Within r2SCAN, with a whole hole, V5SiC2 in I4/mcm (element: C, hole: whole) is found to have an energy of the first inflection in the carbon K-edge XANES in the full core-hole (FCH) approximation of 283.3 eV, a position of the first C K-edge XANES peak (full core hole) of 285.6 eV, an absorption cross-section at the first C K-edge peak with a full core hole of 3.413 Mb and an energy of the strongest C K-edge peak (full core hole) of 285.6 eV.